First-principles data

With MACE-MPA-0 (machine-learned potential), we obtain for VMoN2 (space group P63/mmc) ((0001) biaxial strain, ε = -0.8%) a volume of 9.3 Å³ per atom.